Relaxed structures from a DFT study of C on Sb's site in Al2SbAs (P-4m2)

They can include metastable forms and reference structures, such as a clean host or a free molecule. Learned potentials proposed many of the starting structures, and made any amorphous part.

A periodic cell (Al24As12CSb11, charge -1), relaxed in r2SCAN+rVV10:
48
Lattice="-4.1789 -8.3578 -5.9181 4.1789 -8.3578 5.9181 -8.3578 4.1789 5.9181" pbc="T T T"
As -6.197 -6.331 -3.09
Al -6.303 -4.241 -1.676
Al -2.112 -4.24 -1.674
Al -2.075 -12.471 -1.648
Al -6.287 -8.36 -1.645
Al -2.098 -8.375 -1.63
Sb -8.463 -4.202 -0.078
Sb 0.01 -12.612 0.028
Sb -4.162 -12.531 0.009
Sb -4.203 -8.394 0.014
Sb 0.004 -8.358 0.019
Sb -4.216 -4.178 -0.03
Sb -0.039 -4.103 0.02
Al -0.014 -15.066 1.193
Al -0.015 -1.649 1.187
Al -4.167 -6.271 1.579
Al -8.362 -6.244 1.584
Al -8.36 -2.141 1.574
Al -4.171 -2.072 1.587
Al -4.237 -10.478 1.666
Al 0.064 -10.466 1.658
Al 0.071 -6.246 1.655
As -10.536 -6.213 2.82
As -10.54 -2.166 2.824
As -1.996 -2.028 2.821
As -2.082 -10.45 2.962
As -6.258 -6.268 2.957
As -2.065 -6.259 2.961
As -6.269 -2.098 2.953
As -6.329 -10.533 3.096
As 2.16 -10.371 3.085
As 2.165 -6.327 3.094
Al -6.261 -8.364 4.326
Al -2.004 -8.355 4.334
Al -6.25 -4.18 4.333
Al -2.034 -4.112 4.254
Al -6.315 0.005 4.315
Al -6.732 -12.534 4.704
Al 2.532 -8.345 4.712
Sb -4.128 -8.361 5.928
C 4.171 -8.355 5.918
Sb 0.119 -8.317 5.94
Sb -4.126 -4.157 5.906
Sb -4.19 -0.002 5.912
Al -4.163 -6.261 7.539
Al -0.056 -6.246 7.59
Al -4.17 -2.074 7.551
As -2.158 -6.177 9.011

A periodic cell (Al24As12CSb11, charge +1), relaxed in r2SCAN+rVV10 with forces of up to 0.22 eV/Å left:
48
Lattice="-4.1789 -8.3578 -5.9181 4.1789 -8.3578 5.9181 -8.3578 4.1789 5.9181" pbc="T T T"
As -2.107 -10.371 -2.974
As -6.316 -6.255 -2.898
As -2.098 -6.277 -2.936
Al -2.2 -4.095 -1.684
Al -2.11 -12.505 -1.627
Al -2.164 -8.353 -1.523
Al -6.318 -8.347 -1.513
Al -6.374 -4.123 -1.544
Sb -4.15 -12.488 0.011
Sb -8.55 -4.207 -0.015
Sb -4.231 -4.159 0.013
Sb -4.239 -8.397 0.105
Al -0.048 -10.32 1.578
Al -4.171 -6.254 1.603
Al -8.346 -6.247 1.609
Al -8.371 -2.107 1.552
Al -4.188 -2.054 1.609
Al 0.012 -1.627 1.551
Al -4.289 -10.503 1.731
Al -0.037 -14.241 1.85
Al 0.126 -6.361 1.862
As -6.297 -2.133 2.941
As -2.055 -1.984 2.931
As -2.107 -10.416 2.971
As -6.258 -6.317 2.981
As -2.055 -6.196 2.979
As -6.386 -10.661 3.135
As 2.219 -6.394 3.176
Al -6.249 -0.005 4.209
Al -6.219 -8.459 4.296
Al -1.951 -8.335 4.332
Al -6.232 -4.21 4.311
Al -2.034 -4.083 4.311
Al -6.683 -12.943 4.579
Al 2.541 -8.764 4.625
Sb -8.385 0.636 5.636
C -8.329 3.144 5.578
Sb -4.103 -8.381 5.871
Sb 0.209 -8.377 5.896
Sb -8.338 -8.264 5.87
Sb -4.146 -4.148 5.893
Sb -8.35 -4.009 5.883
Sb -4.261 -0.011 5.963
Al -4.151 -6.289 7.433
Al 0.042 -6.258 7.44
Al -4.182 -2.106 7.56
As -2.042 -6.316 8.767
As -6.286 -6.248 8.753

A periodic cell (Al48As24CSb23, charge -1), relaxed in r2SCAN+rVV10:
96
Lattice="0 8.3578 11.8363 8.3578 -12.5367 0 8.3578 12.5367 0" pbc="T T T"
Sb 8.35 -8.5 0.029
Sb 8.349 -4.227 0.001
C 16.708 0 0.001
Sb 4.157 4.165 0.004
Sb 8.351 4.237 0.015
Sb 12.544 4.164 0.006
Sb 8.351 8.503 0.016
Al 8.35 -10.915 1.219
Al 8.349 10.908 1.211
Al 8.351 -6.354 1.587
Al 4.16 -2.057 1.593
Al 8.35 -2.104 1.584
Al 12.539 -2.058 1.594
Al 4.158 2.059 1.605
Al 8.352 2.115 1.604
Al 12.54 2.057 1.604
Al 4.165 6.274 1.578
Al 12.533 6.275 1.578
Al 8.348 6.368 1.592
As 2 2.004 2.848
As 14.698 2.007 2.847
As 6.342 10.518 2.833
As 10.356 10.518 2.832
As 6.263 -6.288 2.953
As 10.436 -6.289 2.955
As 6.26 -2.092 2.953
As 10.438 -2.092 2.953
As 6.254 2.103 2.974
As 10.447 2.106 2.979
As 6.253 6.3 2.955
As 10.443 6.303 2.953
Al 6.272 -4.187 4.323
Al 10.428 -4.188 4.324
Al 2.096 -0.018 4.3
Al 6.259 -0.003 4.333
Al 10.44 -0.004 4.333
Al 14.603 -0.016 4.299
Al 2.038 4.104 4.251
Al 14.662 4.106 4.252
Al 6.238 4.21 4.34
Al 10.458 4.215 4.341
Al 6.291 8.437 4.256
Al 10.41 8.439 4.256
Sb 8.35 -4.177 5.94
Sb 4.177 -0.04 5.948
Sb 8.35 -0.018 5.931
Sb 12.523 -0.041 5.948
Sb 4.111 4.2 5.915
Sb 8.348 4.186 5.92
Sb 12.586 4.199 5.914
Sb 16.71 4.177 5.91
Sb 4.189 8.386 5.89
Sb 8.351 8.384 5.903
Sb 12.511 8.385 5.888
Sb 8.35 12.532 5.9
Al 8.347 -6.275 7.545
Al 4.166 2.09 7.501
Al 8.347 2.088 7.511
Al 12.529 2.089 7.5
Al 4.103 6.318 7.545
Al 8.353 6.288 7.507
Al 12.598 6.318 7.542
Al 8.353 10.46 7.523
Al 8.346 14.618 7.502
Al 8.352 -2.092 7.567
Al 4.104 10.407 7.591
Al 12.599 10.405 7.588
As 6.255 2.088 8.876
As 10.439 2.087 8.874
As 6.244 6.271 8.867
As 10.46 6.272 8.869
As 6.249 10.448 8.891
As 10.455 10.449 8.892
As 6.257 14.632 8.876
As 10.435 14.632 8.874
As 6.328 -2.179 9.009
As 10.373 -2.178 9.01
As 2.017 6.366 8.984
As 14.678 6.366 8.985
Al 6.289 -0.013 10.24
Al 10.41 -0.012 10.24
Al 2.053 4.202 10.225
Al 6.252 4.179 10.241
Al 10.445 4.178 10.239
Al 14.646 4.202 10.227
Al 6.2 8.356 10.25
Al 10.502 8.357 10.252
Al 6.253 12.546 10.253
Al 10.447 12.548 10.252
Al 1.626 8.357 10.627
Al 15.076 8.359 10.628
Sb 4.156 4.198 11.829
Sb 12.542 4.197 11.827
Sb 4.049 8.362 11.807
Sb 8.351 8.364 11.826
Sb 12.656 8.36 11.807

A periodic cell (Al24As12CSb11, charge -1), relaxed in HSE06:
48
Lattice="-4.1789 -8.3578 -5.9181 4.1789 -8.3578 5.9181 -8.3578 4.1789 5.9181" pbc="T T T"
As -6.205 -6.331 -3.082
Al -6.304 -4.24 -1.666
Al -2.112 -4.24 -1.667
Al -2.076 -12.475 -1.642
Al -6.285 -8.361 -1.638
Al -2.096 -8.374 -1.62
Sb -8.462 -4.2 -0.065
Sb 0.01 -12.612 0.02
Sb -4.163 -12.527 0.009
Sb -4.203 -8.39 0.015
Sb 0.008 -8.357 0.019
Sb -4.215 -4.184 -0.031
Sb -0.034 -4.103 0.012
Al -0.013 -15.069 1.191
Al -0.015 -1.647 1.187
Al -4.169 -6.272 1.576
Al -8.362 -6.248 1.58
Al 0.067 -6.243 1.648
Al -8.359 -2.134 1.569
Al -4.175 -2.076 1.579
Al -4.233 -10.475 1.659
Al 0.059 -10.468 1.65
As -10.527 -6.211 2.829
As -10.531 -2.169 2.83
As -2.007 -2.028 2.826
As -2.081 -10.451 2.966
As -6.26 -6.267 2.958
As -2.065 -6.259 2.96
As -6.269 -2.098 2.954
As -6.328 -10.523 3.091
As 2.158 -10.378 3.078
As 2.165 -6.323 3.085
Al -6.26 -8.36 4.331
Al -2.006 -8.354 4.339
Al -6.249 -4.179 4.336
Al -2.034 -4.115 4.261
Al -6.31 0.003 4.319
Al -6.73 -12.535 4.706
Al 2.535 -8.346 4.716
Sb -4.131 -8.355 5.927
C 4.174 -8.356 5.917
Sb 0.116 -8.323 5.941
Sb -4.13 -4.156 5.905
Sb -4.189 -0.005 5.911
Al -4.164 -6.259 7.533
Al -4.169 -2.076 7.545
Al -0.054 -6.246 7.579
As -2.158 -6.185 9.004

A periodic cell (Al24As12CSb11, net moment 1 μB), relaxed in HSE06:
48
Lattice="-4.1789 -8.3578 -5.9181 4.1789 -8.3578 5.9181 -8.3578 4.1789 5.9181" pbc="T T T"
As -2.18 -10.39 -3.081
As -2.184 -6.35 -3.082
As -6.205 -6.333 -3.092
Al -6.261 -8.362 -1.655
Al -6.278 -4.243 -1.683
Al -2.108 -4.241 -1.659
Al -2.073 -12.473 -1.633
Al -2.093 -8.374 -1.613
Sb -8.459 -4.211 -0.103
Sb 0.006 -12.613 0.027
Sb -4.164 -12.529 0.007
Sb -4.202 -8.392 0.013
Sb 0.003 -8.359 0.023
Sb -4.214 -4.183 -0.03
Sb -0.038 -4.102 0.017
Al -0.015 -15.067 1.186
Al -0.016 -1.65 1.181
Al 0.058 -10.469 1.643
Al -4.162 -6.272 1.573
Al -8.365 -6.242 1.642
Al 0.069 -6.243 1.638
Al -8.368 -2.143 1.621
Al -4.171 -2.074 1.575
Al -4.225 -10.476 1.656
As -2.006 -2.027 2.816
As -2.08 -10.453 2.959
As -6.248 -6.27 2.962
As -2.063 -6.257 2.951
As -6.264 -2.097 2.951
As -6.314 -10.525 3.093
As 2.145 -10.378 3.084
As 2.152 -6.321 3.093
Al -2.012 -4.112 4.241
Al -6.281 -8.36 4.336
Al -1.986 -8.353 4.32
Al -6.273 -4.178 4.336
Al -6.335 0.003 4.316
Al -6.742 -12.536 4.704
Al 2.528 -8.347 4.72
Sb -4.128 -8.36 5.897
C 4.17 -8.356 5.915
Sb 0.113 -8.32 5.938
Sb -4.126 -4.144 5.871
Sb -4.187 0.001 5.875
Al -4.174 -6.26 7.583
Al -0.05 -6.247 7.576
Al -4.172 -2.068 7.604
As -2.15 -6.181 9.001

A periodic cell (Al24As12CSb11, charge +1), relaxed in HSE06:
48
Lattice="-4.1789 -8.3578 -5.9181 4.1789 -8.3578 5.9181 -8.3578 4.1789 5.9181" pbc="T T T"
As -2.106 -10.374 -2.974
As -6.32 -6.257 -2.893
As -2.086 -6.275 -2.936
Al -2.209 -4.092 -1.69
Al -2.118 -12.513 -1.633
Al -6.31 -8.353 -1.516
Al -2.165 -8.353 -1.525
Al -6.364 -4.124 -1.546
Sb -4.151 -12.485 0.02
Sb -8.542 -4.209 -0.023
Sb -4.23 -4.156 0.019
Sb -4.235 -8.399 0.106
Al -8.366 -2.107 1.542
Al -0.055 -10.328 1.582
Al -4.175 -6.255 1.603
Al -8.347 -6.245 1.607
Al -4.192 -2.051 1.607
Al 0.011 -1.627 1.552
Al -4.296 -10.496 1.735
Al -0.036 -14.196 1.881
Al 0.119 -6.373 1.871
As -6.3 -2.134 2.943
As -2.059 -1.989 2.925
As -2.115 -10.42 2.97
As -6.262 -6.314 2.982
As -2.064 -6.194 2.984
As -6.388 -10.669 3.145
As 2.224 -6.399 3.17
Al -6.24 0.002 4.2
Al -6.216 -8.46 4.288
Al -1.946 -8.338 4.324
Al -6.23 -4.208 4.313
Al -2.034 -4.082 4.316
Al -6.683 -12.95 4.588
Al 2.537 -8.779 4.629
Sb -8.386 0.642 5.618
C -8.332 3.154 5.59
Sb -4.099 -8.38 5.863
Sb 0.209 -8.379 5.891
Sb -8.34 -8.257 5.858
Sb -4.143 -4.153 5.902
Sb -8.35 -4.022 5.883
Sb -4.255 -0.004 5.957
Al -4.151 -6.296 7.441
Al 0.044 -6.264 7.437
Al -4.174 -2.1 7.559
As -6.292 -6.249 8.749
As -2.037 -6.308 8.766

A periodic cell (Al24As12CSb11, charge -1), relaxed in DD-RSH-CAM:
48
Lattice="-4.1789 -8.3578 -5.9181 4.1789 -8.3578 5.9181 -8.3578 4.1789 5.9181" pbc="T T T"
As -6.203 -6.332 -3.084
Al -6.303 -4.24 -1.669
Al -2.112 -4.241 -1.669
Al -2.076 -12.473 -1.644
Al -6.285 -8.361 -1.639
Al -2.097 -8.374 -1.621
Sb -8.462 -4.2 -0.068
Sb 0.01 -12.611 0.022
Sb -4.162 -12.528 0.009
Sb -4.204 -8.391 0.015
Sb 0.007 -8.357 0.019
Sb -4.215 -4.183 -0.031
Sb -0.035 -4.104 0.014
Al -0.013 -15.07 1.19
Al -0.015 -1.646 1.185
Al -4.168 -6.272 1.576
Al -8.362 -6.247 1.58
Al 0.069 -6.244 1.65
Al -8.359 -2.135 1.57
Al -4.175 -2.075 1.58
Al -4.234 -10.476 1.661
Al 0.06 -10.467 1.652
As -10.529 -6.211 2.827
As -10.533 -2.169 2.828
As -2.005 -2.028 2.825
As -2.081 -10.451 2.966
As -6.259 -6.267 2.958
As -2.065 -6.259 2.96
As -6.27 -2.098 2.954
As -6.329 -10.525 3.093
As 2.159 -10.377 3.08
As 2.166 -6.324 3.088
Al -6.26 -8.36 4.33
Al -2.005 -8.354 4.338
Al -6.249 -4.179 4.336
Al -2.033 -4.114 4.259
Al -6.311 0.003 4.319
Al -6.731 -12.534 4.707
Al 2.536 -8.346 4.717
Sb -4.131 -8.356 5.928
C 4.174 -8.356 5.917
Sb 0.116 -8.321 5.94
Sb -4.128 -4.156 5.904
Sb -4.189 -0.004 5.911
Al -4.165 -6.258 7.534
Al -4.169 -2.076 7.546
Al -0.055 -6.246 7.581
As -2.159 -6.184 9.006

A periodic cell (Al24As12CSb11, net moment 1 μB), relaxed in DD-RSH-CAM:
48
Lattice="-4.1789 -8.3578 -5.9181 4.1789 -8.3578 5.9181 -8.3578 4.1789 5.9181" pbc="T T T"
As -2.181 -10.389 -3.086
As -2.185 -6.351 -3.086
As -6.204 -6.334 -3.094
Al -6.264 -8.363 -1.656
Al -6.281 -4.244 -1.685
Al -2.108 -4.243 -1.664
Al -2.072 -12.471 -1.638
Al -2.092 -8.375 -1.616
Sb -8.459 -4.211 -0.104
Sb 0.005 -12.613 0.028
Sb -4.164 -12.529 0.005
Sb -4.203 -8.394 0.012
Sb 0.003 -8.359 0.024
Sb -4.215 -4.183 -0.032
Sb -0.039 -4.103 0.018
Al -0.015 -15.07 1.184
Al -0.016 -1.647 1.179
Al 0.059 -10.469 1.646
Al -4.162 -6.272 1.577
Al -8.364 -6.242 1.637
Al 0.07 -6.243 1.641
Al -8.366 -2.144 1.617
Al -4.173 -2.073 1.58
Al -4.227 -10.477 1.663
As -2.005 -2.026 2.813
As -2.08 -10.453 2.959
As -6.248 -6.27 2.962
As -2.063 -6.258 2.951
As -6.264 -2.098 2.953
As -6.316 -10.527 3.096
As 2.147 -10.377 3.086
As 2.155 -6.322 3.094
Al -2.014 -4.111 4.239
Al -6.279 -8.36 4.336
Al -1.988 -8.352 4.32
Al -6.271 -4.178 4.337
Al -6.334 0.003 4.318
Al -6.744 -12.536 4.708
Al 2.533 -8.346 4.721
Sb -4.127 -8.359 5.9
C 4.17 -8.356 5.915
Sb 0.114 -8.318 5.936
Sb -4.124 -4.145 5.872
Sb -4.186 0 5.877
Al -4.172 -6.259 7.58
Al -0.053 -6.245 7.583
Al -4.171 -2.068 7.6
As -2.152 -6.18 9.006

A periodic cell (Al24As12CSb11, charge +1), relaxed in DD-RSH-CAM:
48
Lattice="-4.1789 -8.3578 -5.9181 4.1789 -8.3578 5.9181 -8.3578 4.1789 5.9181" pbc="T T T"
As -2.104 -10.374 -2.975
As -6.32 -6.258 -2.894
As -2.087 -6.278 -2.937
Al -2.207 -4.096 -1.689
Al -2.118 -12.514 -1.637
Al -6.311 -8.353 -1.516
Al -2.166 -8.354 -1.525
Al -6.365 -4.124 -1.547
Sb -4.15 -12.484 0.019
Sb -8.544 -4.208 -0.023
Sb -4.23 -4.157 0.019
Sb -4.236 -8.401 0.108
Al -8.367 -2.107 1.544
Al -0.056 -10.325 1.581
Al -4.173 -6.255 1.604
Al -8.345 -6.245 1.607
Al -4.193 -2.051 1.608
Al 0.011 -1.622 1.556
Al -4.298 -10.498 1.738
Al -0.036 -14.209 1.87
Al 0.121 -6.359 1.863
As -6.301 -2.137 2.944
As -2.059 -1.988 2.925
As -2.116 -10.419 2.97
As -6.26 -6.316 2.982
As -2.061 -6.193 2.982
As -6.391 -10.672 3.147
As 2.222 -6.402 3.171
Al -6.243 -0.002 4.202
Al -6.214 -8.462 4.287
Al -1.944 -8.336 4.322
Al -6.23 -4.21 4.313
Al -2.033 -4.081 4.313
Al -6.684 -12.95 4.59
Al 2.539 -8.777 4.631
Sb -8.386 0.644 5.623
C -8.331 3.16 5.595
Sb -4.097 -8.38 5.863
Sb 0.211 -8.377 5.89
Sb -8.339 -8.257 5.856
Sb -4.142 -4.152 5.902
Sb -8.35 -4.017 5.882
Sb -4.257 -0.005 5.958
Al -4.152 -6.296 7.442
Al 0.045 -6.263 7.438
Al -4.176 -2.1 7.561
As -2.037 -6.309 8.768
As -6.292 -6.249 8.751
